First-principles data

Task: estimate the r2SCAN with independent particles and HSE06's gap result for cubic double perovskite Ba2CaMoO6.
Answer: high-frequency dielectric constant ε∞ in the independent-particle approximation 4.58, Abbe no. 18.5, variation of the optical absorption onset with polarisation 0.00 eV and α at λ = 589 nm 0.00 per μm

Q: What does r2SCAN+rVV10 give for In4SnSe4 (Pa-3)?
A: The mass density is 5.70 g/cm3, the E_compound − E_competing phases is -17 meV/atom and the cohesive energy per atom is 3.36 eV per atom.

Task: estimate the the Bethe-Salpeter equation for an X-ray absorption spectrum (on r2SCAN's bands) result for alpha-sodium hydroxide (No. 63).
Answer: X-ray absorption cross section at the first maximum of the oxygen K edge from the Bethe–Salpeter equation 1.317 Mb

Task: estimate the r2SCAN+rVV10 with independent particles and HSE06's gap, at long wavelengths result for niobium oxide dichloride (NbOCl2) (No. 70) (gap: HSE06, wavelength: 420, thickness: 500).
Answer: static refractive index in the independent-particle approximation 2.20 and zero-frequency birefringence at the independent-particle level 0.409

Task: estimate the r²SCAN result for LiNi3N (No. 63).
Answer: net magnetization 0.00 μB/atom

Task: estimate the r²SCAN result for Er2AlGe2 (No. 127).
Answer: atomic volume 20.3 Å³/atom

Q: What does r2SCAN+rVV10 give for ZnGeSbP (No. 17)?
A: The atomic volume is 23.5 Å³/atom.

Task: estimate the r²SCAN result for sodium teflate (NaTeOF5) (No. 1).
Answer: enthalpy of formation -2.19 eV per atom

Q: What does r2SCAN+rVV10 give for KTlCl2 (P4/mmm)?
A: The lowest optical phonon frequency at Γ is 31 cm⁻¹, the maximum phonon frequency ω_max at Γ (with NAC) is 201 cm⁻¹ and the mean infrared-active phonon frequency is 36 cm⁻¹.

Task: estimate the r²SCAN result for Ra3Au (No. 71).
Answer: mass density 6.06 g/cm3, cohesive energy per atom 2.35 eV per atom and DOS at the Fermi level 0.745 per eV per atom

Task: estimate the r²SCAN result for Na7Li2Ca3O4 (No. 164).
Answer: enthalpy of formation -1.48 eV per atom

Task: estimate the r2SCAN+rVV10 result for Sc3AlO (No. 194).
Answer: atomic volume 16.7 Å³/atom

Task: estimate the GGA-PBEsol result for CaPtP (P-6m2).
Answer: net magnetization 0.00 μB/atom

Q: What does r²SCAN give for ZnICl (No. 33) (temperature: 300)?
A: The r2SCAN BTE mean free path Λ50 at 50% thermal conductivity accumulation at 300 K is 10.9 nm.

Q: What does r2SCAN+rVV10 give for Hg2SiSe4 (No. 82)?
A: The net magnetization is 0.00 μB/atom.

Q: What does r²SCAN give for La4NiN4 (No. 139)?
A: The net magnetization is 0.00 μB/atom.

Q: What does r2SCAN+rVV10 give for K4Li3Be3(BF4)F12 (No. 9)?
A: The atomic volume is 14.7 Å³/atom.

Q: What does r2SCAN+rVV10 give for SnCl3 (No. 5)?
A: The net magnetization is 0.00 μB/atom.

Q: What does HSE give for Cs3VSe4 (No. 62)?
A: The calculated minimum direct energy gap is 2.40 eV.

Q: What does HSE give for antiperovskite K3OCl?
A: The enthalpy of formation is -1.40 eV per atom.

Q: What does r²SCAN give for Sn3S2Br2 (C2/m)?
A: The optical permittivity ε_opt is 8.59.

Q: What does r2SCAN, from the optical spectrum give for YCoGa5 (No. 123)?
A: The ħω_p (Drude) is 4.76 eV.

Q: What does GGA-PBEsol give for LaCu2Ga2 (No. 139)?
A: The mass density is 7.52 g/cm3 and the DOS at the Fermi level is 0.56 per eV per atom.

Task: estimate the r2SCAN+D4 result for Ga3GeS3 (No. 166).
Answer: me* 0.30 mₑ